DFT results

orthorhombic MgAg₆Sn (space group Pmm2), spin-orbit: if heavy | the Boltzmann equation for a metal (on r2SCAN's electron-phonon coupling, with PBEsol's spin-orbit correction) | r2SCAN electron-phonon resistivity at 300 K, SOC-corrected where applicable: 8.65 μΩ-cm | phonon-limited resistivity at 300 K along the most conductive direction (r2SCAN, with any spin-orbit correction): 6.58 μΩ-cm | maximum-to-minimum directional resistivity ratio from r2SCAN with any spin-orbit coupling correction: 1.80 | r2SCAN electron mean free path at 300 K, including any spin-orbit correction: 14.3 nm | electron mean free time in the Drude model at 300 K: 12.1 fs | 300 K resistivity of 8-nm-wide square nanowires from r2SCAN, corrected for spin-orbit interaction where applicable: 16.2 μΩ-cm